Simulation summary

The (001) surface of Cs2PdH2 [No. 58] (13.6 Å film) was studied in r2SCAN+SOC (remark: doubtful: it includes the strain energy of another functional's geometry), where its surface energy σ equals 0.20 J/m^2.